First-principles data

| crystal | symmetry | system | functional | heat of solution of Ag [eV] | heat of solution of Ag at saturation [eV] | change of volume by one atom of Ag [Å³] |
|---|---|---|---|---|---|---|
| orthorhombic ScTi<sub>4</sub>N<sub>6</sub> | Cmcm | Ag at infinite dilution | r²SCAN | 2.26 | 2.26 | 4.2 |